crystal  case  theory  remark  ⁷¹Ga quadrupolar coupling constant C_Q [MHz]
non-crystalline InGaZnO4 formed by cooling at 3 kelvin per picosecond  Ga atom (bonded to 4 O; 2.78 Å from the defect) at an O vacancy holding one H (charge -1; as H on metal; the missing O was bonded to 1 In, 1 Ga and 1 Zn; nearest metals In at 1.7 Å, Ga at 1.8 Å, Zn at 2.1 Å, Zn at 2.8 Å and Ga at 3.1 Å)  LAK on r²SCAN geometries  such values missed their lab check; a learned potential made the glass; metals trap two of the electrons, and in HSE06 such forms are almost never as stable as charge +1  31.8